First-principles data

According to DFT-PBEsol, Li2CrF6 in P42/mnm has a largest on-site spin moment of 1.914 μB.
At the RPBE level, La2ScAlO6 in P4/mmm (remark: doubtful: it includes the strain energy of another functional's geometry) shows a heat of formation of -3.1 eV/atom.